{"formula": "U2Mo", "sg": "Fmmm", "xc": "r²SCAN", "elongation of the equilibrium morphology": 1.02, "flatness of the equilibrium crystal shape": 1.08, "dominant facet family's share of the equilibrium crystal shape (ECS) area [%]": 39, "weighted surface energy of the Wulff shape [J/m²]": 1.82, "formation energy at a particle size of 5 nm [eV per atom]": 0.357, "sphericity (Wulff construction)": 0.95}
{"formula": "In3Se2S2", "sg": "C2/m", "xc": "r²SCAN", "elongation of the equilibrium morphology": 1.33, "flatness of the equilibrium crystal shape": 1.53, "dominant facet family's share of the equilibrium crystal shape (ECS) area [%]": 25, "weighted surface energy of the Wulff shape [J/m²]": 0.232, "formation energy at a particle size of 5 nm [eV per atom]": -0.623, "sphericity (Wulff construction)": 0.88}
{"formula": "Ti4TaC4", "sg": "I4/m", "xc": "r²SCAN", "elongation of the equilibrium morphology": 1, "flatness of the equilibrium crystal shape": 1.14, "dominant facet family's share of the equilibrium crystal shape (ECS) area [%]": 63, "weighted surface energy of the Wulff shape [J/m²]": 2.038, "formation energy at a particle size of 5 nm [eV per atom]": -0.681, "sphericity (Wulff construction)": 0.82}
{"formula": "LiAuAl", "sg": "P-6m2", "xc": "r²SCAN", "elongation of the equilibrium morphology": 1, "flatness of the equilibrium crystal shape": 1.432, "dominant facet family's share of the equilibrium crystal shape (ECS) area [%]": 29, "weighted surface energy of the Wulff shape [J/m²]": 0.72, "formation energy at a particle size of 5 nm [eV per atom]": -0.324, "sphericity (Wulff construction)": 0.94}
{"formula": "WCo7", "sg": "P-6m2", "xc": "r²SCAN", "elongation of the equilibrium morphology": 1, "flatness of the equilibrium crystal shape": 1.01, "dominant facet family's share of the equilibrium crystal shape (ECS) area [%]": 36, "weighted surface energy of the Wulff shape [J/m²]": 2.55, "formation energy at a particle size of 5 nm [eV per atom]": 0.384, "sphericity (Wulff construction)": 0.95}
{"formula": "LuZrN2", "sg": "R-3m", "xc": "r²SCAN", "elongation of the equilibrium morphology": 1.01, "flatness of the equilibrium crystal shape": 1, "dominant facet family's share of the equilibrium crystal shape (ECS) area [%]": 100, "weighted surface energy of the Wulff shape [J/m²]": 1.461, "formation energy at a particle size of 5 nm [eV per atom]": -1.855, "sphericity (Wulff construction)": 0.81}
{"formula": "Sc5SiS4", "sg": "I4/m", "xc": "r2SCAN+rVV10", "elongation of the equilibrium morphology": 1, "flatness of the equilibrium crystal shape": 1.008, "weighted surface energy of the Wulff shape [J/m²]": 0.89, "formation energy at a particle size of 5 nm [eV per atom]": -1.764, "sphericity (Wulff construction)": 0.82}
{"formula": "Sc3ZrO", "sg": "Cm", "xc": "r²SCAN", "elongation of the equilibrium morphology": 1.05, "flatness of the equilibrium crystal shape": 1.02, "weighted surface energy of the Wulff shape [J/m²]": 1.394, "formation energy at a particle size of 5 nm [eV per atom]": -1.044, "sphericity (Wulff construction)": 0.94}
{"formula": "KAs", "sg": "P212121", "xc": "r2SCAN+rVV10", "elongation of the equilibrium morphology": 1.71, "flatness of the equilibrium crystal shape": 1.02, "dominant facet family's share of the equilibrium crystal shape (ECS) area [%]": 50, "weighted surface energy of the Wulff shape [J/m²]": 0.36, "formation energy at a particle size of 5 nm [eV per atom]": -0.499}
{"formula": "UVC2", "sg": "Pnma", "xc": "r2SCAN+rVV10", "elongation of the equilibrium morphology": 1.06, "flatness of the equilibrium crystal shape": 1.09, "dominant facet family's share of the equilibrium crystal shape (ECS) area [%]": 28, "weighted surface energy of the Wulff shape [J/m²]": 2.87, "formation energy at a particle size of 5 nm [eV per atom]": -0.224, "sphericity (Wulff construction)": 0.95}
{"formula": "LaCu2Ga2", "sg": "P4/nmm", "xc": "r2SCAN+rVV10", "elongation of the equilibrium morphology": 1, "flatness of the equilibrium crystal shape": 1.01, "dominant facet family's share of the equilibrium crystal shape (ECS) area [%]": 35, "weighted surface energy of the Wulff shape [J/m²]": 1.393, "formation energy at a particle size of 5 nm [eV per atom]": -0.283, "sphericity (Wulff construction)": 0.96}
{"formula": "Cu3SiSe4", "sg": "I-42m", "xc": "r2SCAN+rVV10", "elongation of the equilibrium morphology": 1.02, "flatness of the equilibrium crystal shape": 1, "dominant facet family's share of the equilibrium crystal shape (ECS) area [%]": 35, "weighted surface energy of the Wulff shape [J/m²]": 0.63, "formation energy at a particle size of 5 nm [eV per atom]": -0.249, "sphericity (Wulff construction)": 0.96}
{"formula": "ScNbC2", "sg": "R-3m", "xc": "r²SCAN", "elongation of the equilibrium morphology": 1.01, "flatness of the equilibrium crystal shape": 1, "dominant facet family's share of the equilibrium crystal shape (ECS) area [%]": 100, "weighted surface energy of the Wulff shape [J/m²]": 1.53, "formation energy at a particle size of 5 nm [eV per atom]": -0.580, "sphericity (Wulff construction)": 0.81}
{"formula": "scheelite-type hafnium germanate", "xc": "r2SCAN+rVV10", "elongation of the equilibrium morphology": 1, "flatness of the equilibrium crystal shape": 1.25, "dominant facet family's share of the equilibrium crystal shape (ECS) area [%]": 21, "weighted surface energy of the Wulff shape [J/m²]": 1.79, "formation energy at a particle size of 5 nm [eV per atom]": -2.759, "sphericity (Wulff construction)": 0.947}
{"formula": "Sc5Sb4Te", "sg": "Immm", "xc": "r²SCAN", "elongation of the equilibrium morphology": 1, "flatness of the equilibrium crystal shape": 1.007, "weighted surface energy of the Wulff shape [J/m²]": 0.54, "formation energy at a particle size of 5 nm [eV per atom]": -1.056, "sphericity (Wulff construction)": 0.81}
{"formula": "Sc5Sb4S", "sg": "I4/mmm", "xc": "r2SCAN+rVV10", "elongation of the equilibrium morphology": 1.01, "flatness of the equilibrium crystal shape": 1, "dominant facet family's share of the equilibrium crystal shape (ECS) area [%]": 67, "weighted surface energy of the Wulff shape [J/m²]": 0.63, "formation energy at a particle size of 5 nm [eV per atom]": -1.146, "sphericity (Wulff construction)": 0.81}
{"formula": "Sc6NiTe2", "sg": "P-62m", "xc": "r2SCAN+rVV10", "elongation of the equilibrium morphology": 1.29, "flatness of the equilibrium crystal shape": 1, "dominant facet family's share of the equilibrium crystal shape (ECS) area [%]": 51, "weighted surface energy of the Wulff shape [J/m²]": 1.15, "formation energy at a particle size of 5 nm [eV per atom]": -0.562, "sphericity (Wulff construction)": 0.94}
{"formula": "Zr2Ir3Si4", "sg": "Cmce", "xc": "r²SCAN", "elongation of the equilibrium morphology": 1, "flatness of the equilibrium crystal shape": 1.06, "dominant facet family's share of the equilibrium crystal shape (ECS) area [%]": 28, "weighted surface energy of the Wulff shape [J/m²]": 1.931, "formation energy at a particle size of 5 nm [eV per atom]": -0.756, "sphericity (Wulff construction)": 0.95}
{"formula": "Sr3Ta4O12", "sg": "Im-3", "xc": "r2SCAN+rVV10", "elongation of the equilibrium morphology": 1, "flatness of the equilibrium crystal shape": 1, "weighted surface energy of the Wulff shape [J/m²]": 1.489, "formation energy at a particle size of 5 nm [eV per atom]": -3.117, "sphericity (Wulff construction)": 0.95}
{"formula": "Sc2Ge", "sg": "Pnma", "xc": "r²SCAN", "elongation of the equilibrium morphology": 1.07, "flatness of the equilibrium crystal shape": 1.06, "dominant facet family's share of the equilibrium crystal shape (ECS) area [%]": 23, "weighted surface energy of the Wulff shape [J/m²]": 1.375, "formation energy at a particle size of 5 nm [eV per atom]": -0.519, "sphericity (Wulff construction)": 0.96}
{"formula": "MgHg2ZnTe4", "sg": "I-4", "xc": "r2SCAN+rVV10", "elongation of the equilibrium morphology": 1, "flatness of the equilibrium crystal shape": 1.02, "dominant facet family's share of the equilibrium crystal shape (ECS) area [%]": 63, "weighted surface energy of the Wulff shape [J/m²]": 0.35, "formation energy at a particle size of 5 nm [eV per atom]": -0.364, "sphericity (Wulff construction)": 0.91}
{"formula": "Pt3B2", "sg": "R-3c", "xc": "r²SCAN", "elongation of the equilibrium morphology": 1, "flatness of the equilibrium crystal shape": 1.108, "weighted surface energy of the Wulff shape [J/m²]": 1.45, "formation energy at a particle size of 5 nm [eV per atom]": -0.105, "sphericity (Wulff construction)": 0.94}
{"formula": "Rh2AgZn3", "sg": "Cmmm", "xc": "r2SCAN+rVV10", "elongation of the equilibrium morphology": 1.01, "flatness of the equilibrium crystal shape": 1.06, "weighted surface energy of the Wulff shape [J/m²]": 1.953, "formation energy at a particle size of 5 nm [eV per atom]": -0.164, "sphericity (Wulff construction)": 0.96}
{"formula": "barium hexafluoroplumbate (BaPbF6)", "sg": "R-3m", "xc": "r²SCAN", "elongation of the equilibrium morphology": 1.34, "flatness of the equilibrium crystal shape": 1, "dominant facet family's share of the equilibrium crystal shape (ECS) area [%]": 67, "weighted surface energy of the Wulff shape [J/m²]": 0.26, "formation energy at a particle size of 5 nm [eV per atom]": -2.917, "sphericity (Wulff construction)": 0.89}
{"formula": "lautite (CuAsS)", "xc": "r2SCAN+rVV10", "elongation of the equilibrium morphology": 1.04, "flatness of the equilibrium crystal shape": 1.076, "dominant facet family's share of the equilibrium crystal shape (ECS) area [%]": 19, "weighted surface energy of the Wulff shape [J/m²]": 0.63, "formation energy at a particle size of 5 nm [eV per atom]": -0.142, "sphericity (Wulff construction)": 0.96}
{"formula": "Sc5As3", "sg": "Pnma", "xc": "r²SCAN", "elongation of the equilibrium morphology": 1.05, "flatness of the equilibrium crystal shape": 1.02, "dominant facet family's share of the equilibrium crystal shape (ECS) area [%]": 30, "weighted surface energy of the Wulff shape [J/m²]": 1.23, "formation energy at a particle size of 5 nm [eV per atom]": -1.053, "sphericity (Wulff construction)": 0.95}
{"formula": "Sr3Sc4O9", "sg": "R3", "xc": "r2SCAN+rVV10", "elongation of the equilibrium morphology": 1.04, "sphericity (Wulff construction)": 0.92}
{"formula": "ordered HgTe0.25S0.75", "sg": "Pmn21", "xc": "r2SCAN+rVV10", "elongation of the equilibrium morphology": 1.44, "flatness of the equilibrium crystal shape": 1.015, "dominant facet family's share of the equilibrium crystal shape (ECS) area [%]": 21, "weighted surface energy of the Wulff shape [J/m²]": 0.30, "formation energy at a particle size of 5 nm [eV per atom]": -0.108, "sphericity (Wulff construction)": 0.92}
{"formula": "ZrRuP", "sg": "Pnma", "xc": "r2SCAN+rVV10", "elongation of the equilibrium morphology": 1.04, "flatness of the equilibrium crystal shape": 1.01, "dominant facet family's share of the equilibrium crystal shape (ECS) area [%]": 23, "weighted surface energy of the Wulff shape [J/m²]": 2.324, "formation energy at a particle size of 5 nm [eV per atom]": -0.960, "sphericity (Wulff construction)": 0.96}
{"formula": "Ba3Lu4O9", "sg": "R3", "xc": "r2SCAN+rVV10", "elongation of the equilibrium morphology": 1.03, "sphericity (Wulff construction)": 0.924}
{"formula": "NdIrCl", "sg": "R-3m", "xc": "rev-vdW-DF2", "elongation of the equilibrium morphology": 1, "flatness of the equilibrium crystal shape": 9.27, "dominant facet family's share of the equilibrium crystal shape (ECS) area [%]": 83, "weighted surface energy of the Wulff shape [J/m²]": 0.29, "sphericity (Wulff construction)": 0.46}
{"formula": "SrHfAs2", "sg": "R-3m", "xc": "r2SCAN+rVV10", "elongation of the equilibrium morphology": 1.07, "flatness of the equilibrium crystal shape": 1, "dominant facet family's share of the equilibrium crystal shape (ECS) area [%]": 100, "weighted surface energy of the Wulff shape [J/m²]": 0.74, "formation energy at a particle size of 5 nm [eV per atom]": -1.173, "sphericity (Wulff construction)": 0.81}